gaseous Si(O)Me, name: methyloxosilicon
functional: G0W0@ωB97X-D3(BJ)//ωB97X-D3(BJ)
remark: not checked against measurements
binding energy of occupied level 7 (counted from the highest, with levels of like energy grouped): 15.3 eV
binding energy of occupied level 8 (counted from the highest, with levels of like energy grouped): 15.5 eV
binding energy of occupied level 9 (counted from the highest, with levels of like energy grouped): 15.8 eV
binding energy of occupied level 10 (counted from the highest, with levels of like energy grouped): 23.6 eV
binding energy of occupied level 11 (counted from the highest, with levels of like energy grouped): 28.4 eV

Ga_Si near the a-SiO2/a-InGaZnO4 interface, d = 0.1 Å from interface 1 into a-SiO2, local coordination 4 × O
functional: r²SCAN
remark: one site in one model; the same calculation in HSE06 missed its lab check
transition level above valence band of amorphous InGaZnO4 (0/-1): 0.31 eV

a 6-atom Mg cluster on bare TiN(100), unreacted with the surface
functional: RPBE
remark: the same calculation in r2SCAN+rVV10 missed its lab check; a larger cell may hold a lower, longer shape
energy of the heaped or upright form less the flat-lying form: 0.16 eV

a-In–Ga–Zn–O with cation ratio In:Ga:Zn = 3:2:1, In atom (bonded to 6 O at 2.10 to 2.22 Å), defect-free, melt-quenched sample 7
functional: r²SCAN
remark: such values missed their lab check, which had only other elements; a learned potential made the glass; the sign means little, as η is near 1
quadrupole coupling C_Q of ¹¹⁵In: -127 MHz
field-gradient asymmetry η: 0.96

Si0.5Ge0.5(100)-(2×1), with one Cl on each dimer atom, etch step (*Si)2GeCl2 + HCl(g) → (*Si)GeCl3 + *SiH (HCl breaking the Ge-Si back bond; once the site has reacted with 1 HCl), at the Ge that starts bonded to Cl at 2.17, Cl at 2.19, Si at 2.41 and Si at 2.43 Å, whose 2.43 Å bond breaks, 1.22 nm² cell
functional: HSE06-D3(BJ)//r2SCAN+rVV10 with a ωB97M-V cluster correction
remark: not checked against measurements; includes the strain of a crowded layer; one random arrangement of the alloy
adsorption energy before reaction (negative if bound): -0.19 eV
reaction energy (from the separated reactants to the product): -0.38 eV

the reaction Ir(cod)(Cp)* → Ir(cyclo[CCH2CH2CHCHCH2CH2CH])(Cp)* + H* on Ir(211) precovered with 7.7 O per nm², 1.82 nm² cell, cod: 1,5-cyclooctadiene
functional: rev-vdW-DF2
remark: this method missed its lab check on clean surfaces' barriers; the barrier may be too high, as the path starts above the reactants' lowest state; the barrier may be too low, as DFT didn't follow the whole path; any barrier to entering the layer is left out; DFT didn't follow the whole path
energy of the transition state relative to the gas-phase reactant: -0.52 eV

the aqueous oxidation of the Ge-Si bond of GeH3-SiH3 (a cluster model of SiGe) by H2O2 with NH3, 3 further explicit waters, etchant at 1 mol/L, its parts already together, multistep oxidation
functional: ωB97M-V/SMD//B3LYP-D4
remark: this method missed its lab check; the change with temperature is unreliable; ωB97M-V's barriers for Ge and SiGe are far above those from measured etch rates
Gibbs energy barrier at 80 °C (largest rise from the reactants or any minimum reached first): 91.8 kJ/mol
log10 of the Eyring rate per bond in s⁻¹ (80 °C, 1 mol/L of preassociated etchant): -0.7

H2O adsorbate on molybdenum (110) with ethylbenzene preadsorbed at an areal density of 1.7 nm⁻², 1.75 nm² cell, PhEt: ethylbenzene
functional: optB88-vdW//rev-vdW-DF2
remark: the same calculation in rev-vdW-DF2 missed its lab check on clean surfaces; the search may have missed a lower arrangement of the layer; the clean surface's cell may differ in width
change in adsorption energy from the clean surface (positive if weaker): 0.11 eV